| compound | space group | system | functional | remark | result |
|---|---|---|---|---|---|
| glassy As2Se3 | - | reaction As-As + H2O → As-OH + H-As of one molecule with one As-As bond, at one 2.57 Å bond picked as typical, with the attacked As bonded to 2 Se and 1 As, and the leaving As to 2 Se and 1 As at angles of 96° and 97° to the bond | transition-state theory on r2SCAN+rVV10 | not checked against measurements; a learned potential made the glass; may be several orders of magnitude too high; the highest of 2 saddles; a higher saddle may lie on the way; no tunnelling or back reaction | log10 of the reaction rate constant k in s⁻¹ at 25 °C, starting from the molecular precursor state beside the bond -23.3; base-10 logarithm of the per-bond reaction rate in s⁻¹ under equilibrium with the gas phase (p = 1 bar, T = 25 °C) -27.4 |
| indium gallium zinc oxide | No. 10 | Au_Ga defect, Ga and Zn ordered in rows, charge +1, spin 1/2, about Cs symmetry, nucleus: Au with 5 O at 1.98 to 2.24 Å, part of the defect, 2.24 Å from the atom with the most spin | DD-PBE0 on HSE06 geometries | - | integrated spin magnetization in the atom's Voronoi volume 0.241 electrons |
| aluminium nitride | - | C_i defect, spin-polarized, total moment 1 μB at charge state -1 and 0 μB at charge state -2, not the lowest-energy structure but a metastable one at charge state -2 | HISS | such barriers missed their lab check, and real ones can be far lower | ΔEb for electron capture, q = -1 (classical, from potential energy curves along the configuration coordinate) 0.02 eV; Marcus barrier for electron capture in charge state -1 0.01 eV |
| Sc substituting for Al at the coincidence interface of Al3Sc(111) with Ti(0001) | - | one antisite atom per 0.87 nm², matched at 1:4 surface cells, rotated by 0°, Ti strained by -1.6% and -1.6% | RPBE | the same calculation in r2SCAN missed its lab check; an idealized interface, with no sites tried inside the Ti; the conductor would break within itself first | Rice–Wang ΔW per antisite atom segregated to the Al3Sc fracture surface (negative if embrittling) -0.34 eV |
| amorphous SiO2 with 4.1 OH per nm² | - | reaction O-H* + MoCl5 → O-MoCl4* + HCl at a full inhibitor layer of butylphosphonic acid (bound by BuPO3H2 + OH* → PC4H10O3* + H2O; 3.4 per nm²), less one molecule per cell,, 1.45 nm² cell, gas at 10 Pa | transition-state theory on HSE06-D3(BJ)//r2SCAN+rVV10 | not checked against measurements; from a constrained structure, not a true saddle; one patch of a glass that a learned potential made; the slab has a lower form; with estimated vibrations | decadic logarithm of the rate coefficient in s⁻¹ for reaction out of the adsorbed state at 400 °C -2.4 |
| bare monoclinic ZrO2(-111) | - | ordered monolayer of the phosphonic acid C8H19O3P (R-PO(OH)2 → RPO3H* + H*, R = octyl, H* on a surface anion), 2.25 molecules per nm², 1 per cell | r2SCAN+rVV10 on rev-vdW-DF2 geometries | not checked against measurements; protons moved, so the layer isn't quite the equation's product | grafting energy per molecule from the vapour onto the ungrafted surface (favourable when negative) -4.24 eV |
| gaseous TeO⁺ | - | doublet, cation of: tellurium monoxide | ωB97X-D3(BJ) | - | Te Hirshfeld charge 1.11 e; O Hirshfeld charge -0.12 e; net Hirshfeld spin population at the Te site 0.69; net Hirshfeld spin population at the O site 0.32 |
| HfO2 | Pca21 | C on O's site, charge +3, spin 1/2, on the O site with 4 Hf at a mean 2.18 Å, about C1 symmetry, nucleus: O with 1 C at 1.39 Å and 3 Hf at 2.18 to 2.32 Å, 1.39 Å from the atom with the most spin | DD-PBE0 on HSE06 geometries | the electron may be partly the host's own | a_iso(¹⁷O) -11.1 MHz; axial component of the ¹⁷O hyperfine tensor, (A∥ − A_iso)/2 -14.6 MHz; oxygen-17 quadrupole coupling constant (QCC) -6.70 MHz; integrated spin magnetization in the atom's Voronoi volume 0.087 electrons |
| Si–Si bond breaking by HF attack on Si(SiH3)(OH)2-SiH3 in water (cluster model for Si) | - | plus 3 explicit H2O, etchant conc. 1 M, proceeding associatively | PBE0-D3(BJ)/SMD//B3LYP-D4 | this method missed its lab check | maximum Gibbs energy rise from the reactants or any minimum to a later transition state at 25 °C 73.2 kJ/mol; log₁₀(k_TST/s⁻¹) per bond (25 °C, [etchant] = 1 M) 0.0 |
| gallium(III) antimonide | No. 216 | interstitial sodium at an intrinsic stacking fault on the (111) plane, charge state +1 | PBEsol on r2SCAN geometries | not checked against measurements | minimum segregation energy over sites in the planar fault, for the side of the polar fault on which the defect has the lower energy, negative if bound to the fault -0.243 eV |
| rutile SnO2 | P42/mnm | In on Sn's site next to a vacancy of O, charge +1, atom: Sn with 5 O at 1.95 to 2.04 Å, 2.3 Å from the defect | PBEsol ΔSCF on r2SCAN geometries | such values missed their lab check, which had only other elements | ΔBE(Sn 3d) vs. defect-free bulk 0.78 eV |
| reaction Ru(PhEt)(chd)* → Ru(cyclo[C(CHCH3)CHCHCHCHCH])(chd)* + H* on Ru(0001) precovered with 10.1 H per nm² | - | 1.59 nm² cell, PhEt: ethylbenzene, chd: 1,3-cyclohexadiene | rev-vdW-DF2 | the search may have missed a lower arrangement of the layer | r(C···H) of the scissile bond in the transition structure 1.47 Å; absolute value of the transition-state imaginary frequency, frozen slab 841 cm⁻¹; transition-state net Bader charge of the adsorbate -0.14 e; zero-point energy correction to the forward activation energy -0.14 eV |